DFT results

AlTaO4 (C2/m) / a learned potential, quasi-harmonic to first order, on a structure that the potential relaxed and DFT didn't / direction-averaged linear CTE at 300 K (MLIP) 3.0 ppm/K / average linear CTE (300–1000 K, MLIP) 4.3 ppm/K / thermodynamic Grüneisen parameter at 300 K computed with a machine-learned interatomic potential 0.73 / thermal pressure coefficient at 300 K from a machine-learning potential 1.80 MPa/K
ThZnSi (P6₃/mmc) / DFT-PBEsol / room-temperature resistivity 16.6 uOhm cm